First-principles data

[RPBE//rev-vdW-DF2] surface reaction WCl6(ads) + SiH3(ads) → WCl5(ads) + SiH3Cl(ads) on Si-terminated tetragonal WSi2(112) (remark: no saddle, as the path falls straight to the products): barrier along the proposed path, relative to the separately adsorbed reactants = 0.29 eV
[scalar-relativistic MP2] pair of neutral Zn and Ag atoms in vacuum, lowest electronic state found, head-on collision, by centre-of-mass energy (remark: not checked against measurements): minimum approach distance at an energy of 1 eV = 1.967 Å, minimum approach distance at an energy of 3 eV = 1.814 Å, minimum approach distance at an energy of 10 eV = 1.591 Å, minimum approach distance at an energy of 30 eV = 1.361 Å, minimum approach distance at an energy of 100 eV = 1.101 Å
[DFT-r2SCAN] amorphous InGaZnO4 quenched at 270 K/ps, O atom (of a hydroxyl; neighbours In at 2.31 Å (which has 4 O), In at 2.40 Å (6 O), In at 2.46 Å (7 O), In at 2.57 Å (6 O); H at 0.976 Å; 0.98 Å from the defect) at interstitial H (charge -1; as a hydroxyl; nearest metals Zn at 2.3 Å, In at 2.5 Å, In at 2.6 Å, In at 2.7 Å and In at 2.9 Å) (remark: such values missed their lab check; a learned potential made the glass; metals trap two of the electrons, and in HSE06 such forms are almost never as stable as charge +1): C_Q(¹⁷O) = -5.01 MHz, η_Q = 0.30
[HSE06-D3(BJ)//r²SCAN+rVV10 with a ωB97M-V cluster correction] β-Si3N4(0001), surface coverage 6.0 NH2 nm⁻² and 6.0 NH nm⁻², reaction N-H* + MoF6 → N-MoF5* + HF (first ligand exchange), 1.50 nm² cell (remark: r2SCAN+rVV10 missed its lab check on barriers; a lower path may exist): activation energy with respect to the adsorbed reactant = 1.36 eV, relative energy of the transition state (zero = separated reactants) = 0.29 eV, overall barrier height, largest energy difference between any state and a later, higher one, counting desorption = 1.36 eV
[LAK on r²SCAN geometries] amorphous In-Ga-Zn oxide (In:Ga:Zn = 1:4:1), O atom (bonded to 2 In and 1 Ga; 2.65 Å from the defect) at an O vacancy (charge +2; the missing O was bonded to 1 In and 2 Ga; nearest metals In at 2.2 Å, Ga at 2.7 Å, Ga at 2.8 Å, In at 3.3 Å and Ga at 3.5 Å) (remark: such values missed their lab check; a learned potential made the glass): C_Q(¹⁷O) = 5.00 MHz
[optB88-vdW//rev-vdW-DF2] SiFCH3* → CH3* + SiF* on the Si-terminated (10-11) surface of hexagonal MoSi2 (remark: not checked against measurements): reaction energy relative to isolated adsorbed species, without coadsorbate interactions = 0.00 eV
[r²SCAN on HSE06 geometries] monoclinic zirconia, substitutional Cl on the O site (Cl_O), charge +2, spin 1/2, on the O site with 3 Zr at a mean 2.09 Å, about C1 symmetry, nucleus: Zr with 6 O at 2.02 to 2.33 Å and 1 Cl at 2.45 Å, 2.33 Å from the atom with the most spin (remark: this charge is never the stable one; the isotropic part lacks core polarization; in a test radical the isotropic part was over 25% off the all-electron value): b(⁹¹Zr) (axial hf coupling, A∥ = a + 2b) = -0.96 MHz
[optB88-vdW//rev-vdW-DF2] the reaction CH2NCH2* → CH2N* + CH2* on Hf/N-terminated HfN(100) (remark: the same calculation in rev-vdW-DF2 missed its lab check; the program warned about an electronic state): reaction barrier measured from the adsorbed reactant = 0.97 eV
[binary-encounter-Bethe (BEB) theory on Hartree-Fock orbitals with an ωB97M-V threshold] gaseous MoO2Me, name: methyldioxomolybdenum (remark: not checked against measurements; Hartree-Fock's electronic state may differ from DFT's): total electron-impact ionization cross section Q_ion(10 eV) = 0.0714 Å², total electron-impact ionization cross section Q_ion(12 eV) = 0.225 Å², total electron-impact ionization cross section Q_ion(15 eV) = 0.831 Å², total electron-impact ionization cross section Q_ion(20 eV) = 2.79 Å², total electron-impact ionization cross section Q_ion(30 eV) = 5.79 Å², total electron-impact ionization cross section Q_ion(50 eV) = 8.50 Å²
[TASK on r²SCAN geometries] GaAs (F-43m) with Si on 6.25% of the As sites (1.4×10²¹ cm⁻³), periodic array of neutral dopants, at the undoped r2SCAN lattice, no spin-orbit coupling (remark: not checked against measurements): change in VBM energy due to doping, with the host atom cores as reference = 0.199 eV, fraction of spectral weight preserved at the valence band edge = 95 %, Si contribution to the valence band maximum = 6.0 %, dopant-induced CB edge shift (host-core reference) = 0.218 eV, conduction-band-edge spectral weight after doping = 96 %, CBM weight on Si = 1.7 %
[binary-encounter-Bethe (BEB) theory on Hartree-Fock orbitals with an ωB97M-V threshold] gaseous WMe5, name: pentamethyltungsten (remark: not checked against measurements; Hartree-Fock's electronic state may differ from DFT's): electron-impact ionisation rate coefficient for Maxwellian electrons at kT = 2 eV = 7.6e-16 m³/s, electron-impact ionisation rate coefficient for Maxwellian electrons at kT = 3 eV = 4.9e-15 m³/s, electron-impact ionisation rate coefficient for Maxwellian electrons at kT = 5 eV = 2.9e-14 m³/s, electron-impact ionisation rate coefficient for Maxwellian electrons at kT = 10 eV = 1.5e-13 m³/s
[transition-state theory on optB88-vdW//r²SCAN+rVV10] clean (110) surface of tungsten, tetrakis(dimethylamido)hafnium adsorbed on a full inhibitor layer of trimethoxy(propyl)silane (bound by Si(nPr)(OMe)3 → SiC5H13O2* + CH2O* + ½ H2; 2.0 per nm²), 1.48 nm² cell (remark: not checked against measurements; the inhibitors move aside, over an unknown barrier; with estimated vibrations): activation energy for molecular desorption from the Arrhenius equation at 250 °C = 0.98 eV, base-10 logarithm of the rate constant for desorption of the intact molecule in s⁻¹ at 150 °C = 7.4, base-10 logarithm of the rate constant for desorption of the intact molecule in s⁻¹ at 250 °C = 9.6, base-10 logarithm of the rate constant for desorption of the intact molecule in s⁻¹ at 350 °C = 11.1